r2SCAN with HSE06 band edges gives Tb on Sc's site in ScNbO4 (Pnc2) (in the growth that favours it most) (remark: further charges may be stable) a formation energy with Fermi level in mid gap of 0.80 eV.
r2SCAN predicts that the (0001) surface of NiAs-type IrSn (P63/mmc) (ending in half a plane of Ir over Sn) has an outer atoms move out from slab middle (Ir) of -0.24 Å.